Simulation summary

| formula | space group | case | theory | remark | result |
|---|---|---|---|---|---|
| RbZnI3 | Cmc21 | - | r²SCAN+rVV10 | - | net magnetization 0.00 μ_B/atom |
| Cu4Mo5O17 | P-1 | - | r²SCAN+U | without LO-TO splitting | ω_max(Γ) 930 cm⁻¹ |
| CaUPt2Ge2 | Imm2 | - | DFT (r2SCAN) | - | calculated VBM–CBM gap 0.00 eV |
| Bi2GeTe4 | R-3m | start: HSE06 | G0W0 from HSE06 with spin-orbit coupling | - | G0W0 class margin 0.17 eV; E_inv (G0W0, negative for inverted bands) -0.26 eV |